(Al, P):Hf$_{0.5}$Zr$_{0.5}$O$_{2}$, antipolar orthorhombic Pbca, Al/(all cations) = 9.38%, P/(all cations) = 9.38% (stress-free, one quasi-random Hf13Zr13Al3P3O64 cell) was studied in LDA (remark: not checked against measurements), where its energy relative to the monoclinic phase equals 140.6 meV per formula unit.